Calculations on TaVTi2O8 (space group No. 71) with BLYP yield a total magnetic moment per atom of 0.2 μ_B/atom.
Calculations on Cs2PdHgI3Cl3 (space group No. 42) with PW91 yield a volume per atom of 38 Å3/atom.
With LDA, we obtain for an Al-for-Sb substitution (next to 2 S, 1 Se and 3 Te) in Sb2SeSTe (space group No. 10) (substitution level 1/16) (remark: doubtful: it includes the strain energy of another functional's geometry) a ΔE_sub of -1.1 eV.
Calculations on the (100) surface of SiGe (space group C2/m) (12.8 Å film, hydrogen-capped) with PBEsol yield a slab thickness between the outermost non-H nuclei of 10.40 Å and a minimum pair distance r_min (H atoms omitted) of 2.353 Å.
With r²SCAN, we obtain for a neutral W vacancy defect (next to 8 W) in NbW3 (space group No. 123) (32-atom supercell) an electronic DOS in a window of about ±0.4 eV centered on the Fermi energy of 0.539 states/eV per atom.
Calculations on the (11-20) surface of InAl2N3 (space group P3m1) (9.8 Å film) with PBE yield an ionisation energy of 5.2 eV.
Calculations on AuCuSn2 (010) (space group No. 58) (d_slab = 10.8 Å) with PET-OMat-S (machine-learned potential) yield a γ_surf of 0.6 J/m^2.
With PBE, we obtain for a Zr-for-Nb substitution in half-Heusler niobium iron antimonide (substitution level 1/8) a ΔE_sub of -0.3 eV.